Calculated properties

Q: What does r2SCAN+rVV10 give for P63/mmc BN(0001) on P-3m1 CaZn2As2(0001)?
A: The work of separation is 0.473 J/m^2, the minimum interfacial distance is 2.75 Å and the interface dipole is -0.978 eV.